crystal	space group	theory	result
La3RhPt	P21/m	DFT (r2SCAN)	C11 79.4 GPa; C12 41.6 GPa; C13 43.8 GPa; C22 96.3 GPa; C23 49.3 GPa; C33 74.5 GPa
Ba2IrAuN	P4/mmm	r2SCAN+rVV10	small-sphere absorption in water over the 400–700 nm range 22 μm²/μm³; small-sphere absorption in water over the 700–1350 nm range 11 μm²/μm³
Ti2Ni2Cu	P4/mbm	DFT (r2SCAN)	partial DOS of Ti 3d states at EF per eV and Ti atom 1.20; partial DOS of Ni 3d states at EF per eV and Ni atom 0.35; partial DOS of Cu 3d states at EF per eV and Cu atom 0.21
CsKGeBr4	I4mm	r2SCAN+rVV10	enthalpy of formation -1.40 eV atom⁻¹
rhombohedral YbYAl6(BO3)8	R32	r2SCAN shifted to the HSE06 gap	direct absorption onset at α = 1 μm⁻¹ 3.99 eV; calculated absorption onset energy minus bandgap 0.01 eV; direct absorption onset at α = 10 μm⁻¹ 4.01 eV; absorption coefficient at 589 nm from direct transitions 0.00 per μm; ideal solar cell efficiency η (thickness L = 0.5 μm, direct absorption) 0.0 %
monoclinic Sr6ZnRu2O12	C2/m	DFT (r2SCAN)	shear modulus μ 64.3 GPa; Young's modulus 164 GPa; Poisson's ratio σ 0.28; density 5.63 g/cc; bulk modulus under hydrostatic loading 123 GPa; universal anisotropy 0.04
cubic TaCoRuSn	F-43m	DFT (r2SCAN)	mean atoms-in-molecules (AIM) charge on Ta 1.18 e; mean atoms-in-molecules (AIM) charge on Co -0.21 e; mean atoms-in-molecules (AIM) charge on Ru -1.20 e; mean atoms-in-molecules (AIM) charge on Sn 0.22 e
triclinic BaCr2AsO10	P-1	DFT (r2SCAN)	slope of Eg versus pressure -16.1 meV/GPa; calculated derivative of the band gap with respect to ln V 0.55 eV; calculated dE_g^dir/d ln V 0.42 eV; bulk modulus under hydrostatic loading 34.1 GPa
Ca2Y2Au3	R-3m	DFT (r2SCAN)	interband imaginary permittivity ε″ at 0.5 eV 63; interband imaginary permittivity ε″ at 0.75 eV 54; interband imaginary permittivity ε″ at 1 eV 39; interband imaginary permittivity ε″ at 1.25 eV 27; interband imaginary permittivity ε″ at 1.5 eV 18; interband imaginary permittivity ε″ at 2 eV 6.9
rhombohedral La2Cu5Al12	R-3m	DFT (r2SCAN)	ħω_p 3.64 eV; Fermi velocity vF (rms) 4.58 ×10⁵ m/s; ρ·λ 18.6 ×10⁻¹⁶ Ω m²; ħω_p,min 3.35 eV; maximum plasma frequency 4.17 eV; ρλ along the most favorable axis 15.0 ×10⁻¹⁶ Ω m²
L12 PuAl3	-	DFT (r2SCAN)	Pu–Al nearest-neighbor distance 3.01 Å
monoclinic NiInNbSe3	P21/m	DFT (r2SCAN)	colour parameter L* 71; CIE a* -2; colour coordinate b* 0.00; chroma C* 2